DFT results

bare Ru(10-10), reaction MoOCl4 → MoOCl3* + Cl*, 0.92 nm² cell / rev-vdW-DF2//r2SCAN+rVV10 (remark: r2SCAN+rVV10 missed its lab check on barriers; its electronic state is in doubt; other bonds change too; r2SCAN+rVV10's magnetism here may be an artefact) / TS energy relative to separated reactants: -5.68 eV
amorphous HfO2 surface bearing 6.7 OH groups per nm², reaction O-H* + HfCpCl3 → O-HfCl3* + CpH (HfCpCl3 = trichloro(cyclopentadienyl)hafnium) at a full inhibitor layer of acetylacetone (enol) (bound by Hacac + OH* → C5H7O2* + H2O; 3.3 per nm²), 1.19 nm² surface unit cell / HSE06-D3(BJ)//r2SCAN+rVV10 (remark: not checked against measurements; a surface atom is drawn up, over an unknown barrier; an unconfirmed saddle; one patch of a glass that a learned potential made) / TS energy relative to separated reactants: 1.75 eV / increase in TS energy caused by the inhibitor, relative to the uninhibited surface, each at its best site: 3.06 eV
bare W(110), reaction Mo(cht)(CO)3 → C10H7MoO3* + H* (by C-H scission; Mo(cht)(CO)3 = tricarbonyl(cycloheptatriene)molybdenum) at a full inhibitor layer of butanal (bound by butanal → C4H7O* + ½ H2; 4.0 per nm²), less one molecule per cell,, 1.48 nm² cell / optB88-vdW//r2SCAN+rVV10 (remark: not checked against measurements; the inhibitors move aside, over an unknown barrier) / TS energy relative to separated reactants: -0.01 eV / activation barrier from the adsorbed state: 2.50 eV / increase in TS energy caused by the inhibitor, relative to the uninhibited surface, each at its best site: 4.70 eV
(101) surface of α-cristobalite SiO2 with 4.9 single Si-OH groups per nm², reaction Ru(tmm)(CO)3 → Ru(tmm)(CO)2* + CO (Ru(tmm)(CO)3 = tricarbonyl(trimethylenemethane)ruthenium) at a full inhibitor layer of (dimethylamino)trimethylsilane (bound by SiMe3(NMe2) + H* → SiC3H9* + C2H7N; 2.5 per nm²), 1.63 nm² surface unit cell / HSE06-D3(BJ)//r2SCAN+rVV10 (remark: not checked against measurements) / TS energy relative to separated reactants: 2.19 eV / activation barrier from the adsorbed state: 2.70 eV / increase in TS energy caused by the inhibitor, relative to the uninhibited surface, each at its best site: 1.11 eV / ΔE_rxn (separated reactants → adsorbed products): 1.72 eV / ΔE_rxn (separated reactants → separated products): 1.78 eV
bare TiN(100) slab, reaction RuCpEt(CO)2 → Ru(C5H5)(CO)2* + Et* (RuCpEt(CO)2 = dicarbonyl(cyclopentadienyl)(ethyl)ruthenium) at a full inhibitor layer of bis(dimethylamino)dimethylsilane (bound by SiMe2(NMe2)2 → SiC4H12N* + C2H6N*; 1.1 per nm²), less one molecule per cell,, 1.78 nm² surface unit cell / r2SCAN+rVV10 (remark: not checked against measurements; its electronic state is in doubt) / TS energy relative to separated reactants: -0.34 eV / activation barrier from the adsorbed state: 0.74 eV / increase in TS energy caused by the inhibitor, relative to the uninhibited surface, each at its best site: -0.01 eV
OH-terminated wurtzite ZnO(0001) with a bridging hydroxyl density of 5.6 nm⁻², reaction [C4H9S]* + Ru(EtCp)2 → EtCp* + [C4H9S]Ru(EtCp) (Ru(EtCp)2 = bis(ethylcyclopentadienyl)ruthenium) at a full inhibitor layer of butanethiol (bound by BuSH + OH* → C4H9S* + H2O; 5.5 per nm²), 1.44 nm² surface unit cell / optB88-vdW//r2SCAN+rVV10 (remark: not checked against measurements; from a constrained structure, not a true saddle; the polar slab has an unscreened field) / TS energy relative to separated reactants: 8.24 eV / activation barrier from the adsorbed state: 8.90 eV
bare Cu(100) surface, reaction MoCl5 → MoCl4* + Cl* at a full inhibitor layer of (dimethylamino)trimethylsilane (bound by SiMe3(NMe2) → SiC5H14N* + ½ H2; 2.0 per nm²), 1.01 nm² surface unit cell / optB88-vdW//r2SCAN+rVV10 (remark: not checked against measurements; an unconfirmed saddle) / TS energy relative to separated reactants: -1.69 eV / increase in TS energy caused by the inhibitor, relative to the uninhibited surface, each at its best site: 1.32 eV
bare Mo(110) surface, reaction Ta(NtBu)(NMe2)3 → C10H26N4Ta* + H* (by C-H scission; Ta(NtBu)(NMe2)3 = (tert-butylimido)tris(dimethylamido)tantalum) at a full inhibitor layer of aniline (bound by aniline → C6H6N* + ½ H2; 2.6 per nm²), 1.54 nm² surface unit cell / optB88-vdW//r2SCAN+rVV10 (remark: not checked against measurements; an unconfirmed saddle) / TS energy relative to separated reactants: 0.75 eV / activation barrier from the adsorbed state: 1.87 eV / increase in TS energy caused by the inhibitor, relative to the uninhibited surface, each at its best site: 3.60 eV